## Ca2BaO3 in Immm, in the unit cell of BaSr2O3
PBEsol results
theoretical bandgap: 2.36 eV

## Rb6OTe2 in Fm-3m
r²SCAN results
volume: 37.9 A^3/atom